Calculated properties

crystal; symmetry; case; functional; remark; result
reaction CH3NH2* → CH3NH* + H* on Al-terminated D023-ZrAl3(110); -; -; harmonic transition-state theory on rev-vdW-DF2; "this method missed its lab check on barriers; a stray imaginary mode, so a lower structure may lie near"; "log10 k_fwd (s⁻¹) at 200 °C 4.4; log10 k_fwd (s⁻¹) at 300 °C 6.1; log10 k_fwd (s⁻¹) at 400 °C 7.2; log₁₀(k_−1/s⁻¹), reverse step, per site with θ = 1 for each reacting adsorbate, T = 300 °C -1.6; log10 of the reactive sticking coefficient at 300 °C -1.2"
MgAl2O4 (amorphous); -; one H2 molecule, at one cell's bottleneck, in a ring of 3 Al, 1 Mg and 4 O atoms, centred 1.68 Å from the nearest atom of the undisturbed glass, closest contact H to Al 1.89 Å, at the transition state; r2SCAN+rVV10; a learned potential made the glass; "highest harmonic frequency from the guest-only partial Hessian 4340 1/cm; 2nd highest harmonic normal-mode frequency of the gas species with the glass network fixed 1250 1/cm; 3rd highest harmonic vibrational wavenumber of the guest in the rigid glass 1020 1/cm; guest harm. vib. freq. (4th highest, glass fixed) 820 1/cm; guest harm. vib. freq. (5th highest, glass fixed) 450 1/cm"
bare GaN(10-10) surface; -; O atom (bonded to C, and to Ga of the surface) of intact adsorbed hexafluoroacetylacetone (enol), coverage = 1.01/nm2; PBEsol ΔSCF on r2SCAN+rVV10 geometries; "not checked against measurements; at best metastable, as a reacted form is lower"; O 1s CLBE shift referenced to the O bonded to C in the free Hhfac molecule -1.76 eV
NH2NH adsorbed on Ir(211) with a precoverage of 1.8 CH2CHCH2 nm⁻²; -; A = 1.09 nm²; r2SCAN+rVV10//rev-vdW-DF2; the same calculation in rev-vdW-DF2 missed its lab check on clean surfaces; "ΔE_f [NH3(g)/H2(g) reference] 0.35 eV; weakening of adsorption relative to the clean surface (positive if weaker) 0.35 eV"
gallium zinc oxide (amorphous, 5 Ga per 1 Zn); -; Zn atom (bonded to 5 O at 1.91 to 2.39 Å), pristine structure from quench run 7; LAK on r2SCAN geometries; "such values missed their lab check; a learned potential made the glass; the sign means little, as η is near 1"; zinc-67 quadrupolar coupling C_Q -25.6 MHz
rearranged form of bare β-Si3N4(0001); -; recoil ejection of Si from the surface, kick along the outward normal to the Si atom, which has 4 Si-N bonds to the surface and lies 0.61 Å below the highest atom, 1.50 nm² cell at 0 K; r2SCAN meta-GGA; on a coarse k-mesh that may miss the band edges; computed bandgap (E_g) of the slab model before recoil momentum is imparted 3.23 eV
missing O atom near the interface of an Al2O3 film on Si(001); -; 2.8 Å into the amorphous Al2O3 from interface 1, the upper (001) face of Si against Al2O3, total charge +1, reaction: H in the O vacancy → the vacancy + H on a nearby anion; HISS; "one path at one site in one model; not checked against measurements"; "E_a (forward) 3.52 eV; reverse activation energy 0.85 eV; energy difference between final and initial states, E_f − E_i 2.67 eV"
m-HfO2; -; C dopant on an O site paired with a vacancy on the O sublattice (C_{O}–V_{O}), at O sites with 3 Hf neighbors (average 2.08 Å) and 3 Hf neighbors (average 2.08 Å), spin moment 1 μB in the +3 charge state and 0 μB in the +2 charge state, with the +2 charge state in a metastable structure; r2SCAN meta-GGA; "it has rearranged away from the named sites; one charge is never the lowest (negative U); this method missed its lab check"; "transition level ε(2+/3+) measured from the VBM 2.12 eV; transition level ε(2+/3+) measured down from the CBM 2.47 eV"
adsorbed Mg monomer on fully F-capped Si(111) (one F per topmost Si); -; -; r2SCAN+rVV10; "this method missed its lab check on barriers; an idealized termination"; minimum activation energy for surface diffusion by hopping 0.226 eV
a shorted capacitor of polar (Pca21) Hf0.5Zr0.5O2 (001) between Ti(0001) electrodes; -; 8 cation planes thick, ordered alloy, hcp Ti strained to fit the film, abrupt single-domain model, polarization counted from cubic fluorite, at the interface that the polarization points away from; r2SCAN+rVV10; "not checked against measurements; the film became distorted at an interface"; "Zr(film)–Ti(electrode) contacts per unit interface area 12.6 per nm²; minimum Zr(film)–Ti(electrode) interatomic distance d_min 2.96 Å; mean separation of film Zr and electrode Ti atoms in contact across the interface 3.35 Å"
SnO2 (P42/mnm) with I on 2.08% of the O sites (1.1×10²¹ cm⁻³); -; periodic array of neutral dopants, at the undoped r2SCAN lattice, site symmetry m, no spin-orbit coupling; TASK on r2SCAN geometries; "the same calculation in HSE06 missed its lab check; another form is close in energy, and other methods may prefer it; the Fermi level is uncertain"; "Fermi level position above the VBM 3.994 eV; upward shift of the absorption onset energy 1.536 eV"
amorphous InGaZnO_x (In/Ga/Zn molar ratio 1/1/4); -; O atom (bonded to 1 In, 1 Ga and 2 Zn at 1.84 to 2.19 Å), pristine structure from quench run 5; LAK on r2SCAN geometries; "such values missed their lab check; a learned potential made the glass"; ¹⁷O quadrupole coupling constant (C_Q) 1.46 MHz
inward diffusion of F at the Si-terminated PtSi(011) surface; -; axes b < a < c, 1.3 F atoms/nm², from its most stable site on the surface to that up to 2.37 Å deep; BEEF-vdW + harmonic transition-state theory on rescaled rev-vdW-DF2 geometries and vibrations; "not checked against measurements; the saddle leads to a state with a displaced host atom"; "log10 k (k in s⁻¹) at 200 °C -34.3; log10 k (k in s⁻¹) at 300 °C -26.1; log10 k (k in s⁻¹) at 400 °C -20.4"
bare p(2×2) buckled-dimer (100) surface of germanium modified by adding 6.3 bromine atoms per square nanometer; -; recoil ejection of Br from the surface, 1.28 nm² slab at 0 K, outermost Br with 1 bond to substrate Ge, launched at 3.941 eV along the outward normal, single run; r2SCAN molecular dynamics; -; "restoring force on Br at 17.28 fs 2.10 eV/Å; restoring force on Br at 38.39 fs 1.84 eV/Å; restoring force on Br at 64.73 fs 1.42 eV/Å; restoring force on Br at 98.61 fs 0.66 eV/Å; restoring force on Br at 134.61 fs 0.32 eV/Å"
α-cristobalite SiO2(101) surface with a single-silanol density of 4.9 nm⁻²; -; "reaction O-InEt2* + O3 → O-InEt(OOOEt)* (oxidant's insertion; following O-H* + InEt3 → O-InEt2* + C2H6; the grafted In is bonded to one O and one OH of the surface), surface supercell of 1.63 nm²"; r2SCAN+rVV10; "not checked against measurements; an electron probably moves on adsorption; the surface has already gained unpaired spins"; adsorption energy before reaction (negative if bound) -1.26 eV
gaseous GeCl4(NH3); -; name: amminetetrachlorogermanium; CCSD(T)//ωB97X-D3(BJ); "not checked against measurements; DFT may falsely share the charge between the ion's pieces"; adiabatic ionization energy (cation is a weakly bound complex of fragments) 9.64 eV
tetragonal O3SrTi; -; Ir dopant on a Ti site (Ir_{Ti}), charge +2, spin 3/2, about C1 symmetry, nucleus: Ir with 6 O at 1.89 to 1.92 Å, part of the defect and with the most spin; DD-PBE0 on HSE06 geometries; "transition-metal guests' couplings missed their lab check; much of the isotropic part may be the PAW potential's error; the PAW potential made test molecules' isotropic parts too large; some of the distortion may be the host's own; the orbital term is left out, and may be large; the isotropic part lacks core polarization"; ¹⁹³Ir isotropic hyperfine parameter a -71.3 MHz
Al(dmap)I2 adsorbed on Al-terminated NiAl(100); -; dmap: 1-dimethylamino-2-propoxide; RPBE//rev-vdW-DF2; "the same calculation in rev-vdW-DF2 missed its lab check on binding energies; some starts fell apart, so it may be short-lived"; "Gibbs adsorption energy within the harmonic approximation at 200 °C and 10 Pa 0.29 eV; Gibbs adsorption energy within the harmonic approximation at 300 °C and 10 Pa 0.59 eV; Gibbs adsorption energy within the harmonic approximation at 400 °C and 10 Pa 0.89 eV"
aqueous conversion of [Ce(C2O4)2(H2O)5] (capped square antiprismatic, singlet, ligand bound by 4 carboxyl O) to [Ce(C2O4)2(H2O)3] (capped trigonal prismatic, singlet, ligand bound by 4 carboxyl O); -; "balanced by liquid water; ligand, in any protonation state: oxalate"; PBE0-D3(BJ)/SMD//B3LYP-D4 with no outer waters; not checked against measurements; ΔG°(25 °C) -11.5 kJ mol⁻¹
sapphire (Al2O3); -; Rh interstitial (Rh_{i}), charge +1, spin 1, about S6 symmetry, nucleus: O with 4 Al at 1.85 to 1.98 Å, 4.66 Å from the atom with the most spin, mean of 6 alike; HSE06 hybrid DFT; -; "¹⁷O A_iso -1.35 MHz; ¹⁷O anisotropic HFCC A_aniso (A∥ = A_iso + 2A_aniso) -0.28 MHz; ¹⁷O quadrupole coupling constant 2.36 MHz; nuclear quadrupole coupling asymmetry η 0.59; Voronoi spin population of the atom 0.003 electrons; PAW-sphere p spin population of the atom 0.002 electrons"
reaction of SiF2(CH3)(OSiH3) with HF in water to give SiF3(CH3) and SiH3(OH); -; non-ionized species at 1 mol·L⁻¹ in pure water, solvent not modeled explicitly; r2SCAN-D4/SMD//B3LYP-D4; "checked against only a few measurements; the continuum hydrates HF too weakly"; reaction free energy at 25 °C -25.9 kJ mol⁻¹
perovskite BaZrO3 with 2 Al for Zr and 1 O vacancy in 8 formula units; -; lowest arrangement found, stress-free, space group Amm2, pseudocubic axes a ≤ b ≤ c; DFT (PBEsol); the same calculation in PBEsol on the r2SCAN+rVV10 structure missed its lab check; "ion-clamped dielectric constant in the a direction 4.73; clamped-ion permittivity along the b axis 4.73; high-frequency dielectric constant along c 4.73"
gaseous Co(OMe); -; name: methoxocobalt; G0W0@ωB97X-D3(BJ)//ωB97X-D3(BJ); "not checked against measurements; a ground state's spin is unsure; spin-contaminated"; "binding energy of the occupied level numbered 7 from the HOMO, degenerate sets counted once 10.4 eV; binding energy of the occupied level numbered 8 from the HOMO, degenerate sets counted once 10.9 eV; binding energy of the occupied level numbered 9 from the HOMO, degenerate sets counted once 11.2 eV; binding energy of the occupied level numbered 10 from the HOMO, degenerate sets counted once 11.9 eV; binding energy of the occupied level numbered 11 from the HOMO, degenerate sets counted once 14.1 eV; binding energy of the occupied level numbered 12 from the HOMO, degenerate sets counted once 14.3 eV"
Al3Ir; P63/mmc, #194; Na3As-type phase, stretched in the [10-10] direction under uniaxial stress conditions; r2SCAN meta-GGA; -; min. phonon freq. (12.5% tensile strain, small-supercell q-points, excl. Γ acoustic modes, imaginary if < 0) 0.63 THz